ZnFeAl2Te6 in P1, no spin by r²SCAN+rVV10 -> theoretical smallest direct band-gap energy E_g,dir 0.26 eV
tetragonal YBiO in P4/mmm, non-spin-polarized by r²SCAN+rVV10 -> density 8.00 g/cm3, E_coh 5.69 eV atom⁻¹, DOS at the Fermi level 0.202 per eV per atom